First-principles data

- Pt3Ni2Cd (P4/mmm, #123): LDA near-Fermi-level density of states (DOS, window half-width ≈ 0.2 eV) 1.234 states/eV per atom, spin polarization P close to the Fermi level -20.85 %, largest atomic spin magnetic moment 0.499 Bohr magnetons
- BaCu4As2 (Cmmm, #65), -1.2% biaxial strain in the (100) plane: HSE12s+SOC near-Fermi-level density of states (DOS, window half-width ≈ 0.2 eV) 0.286 states/eV per atom, half-trace of the in-plane stress tensor (compression negative) -1.676 GPa
- SrPtCuZn (R3m, #160): HSE06 near-Fermi-level density of states (DOS, window half-width ≈ 0.2 eV) 0.351 states/eV per atom, average electron speed at the Fermi level 7.051 10⁵ m/s
- Hf2CoCuGe2 (P3m1, #156): HISS+SOC near-Fermi-level density of states (DOS, window half-width ≈ 0.2 eV) 0.171 states/eV per atom
- SrZn5 (P6/mmm, #191): r2SCAN-L near-Fermi-level density of states (DOS, window half-width ≈ 0.2 eV) 0.387 states/eV per atom
- Mg5Y3 (I4/mmm, #139), on the lattice of Mg5Sc3: PBEsol near-Fermi-level density of states (DOS, window half-width ≈ 0.2 eV) 0.772 states/eV per atom
- Pd6InSn (Fm-3m): GAM near-Fermi-level density of states (DOS, window half-width ≈ 0.2 eV) 0.627 states/eV per atom
- InPt2Te3 (P-3m1, #164): LDA near-Fermi-level density of states (DOS, window half-width ≈ 0.2 eV) 0.419 states/eV per atom